Calculated properties

According to rSCAN, HfAuGa (F-43m) (+3% biaxial strain in the (001) plane, other dimensions held) has a calculated energy band gap of 0.5 eV.